Computed values

monoclinic CsErP2O7 [P21/c], at 300 kelvin; r2SCAN; median mean free path of heat-carrying phonons 7.3 nm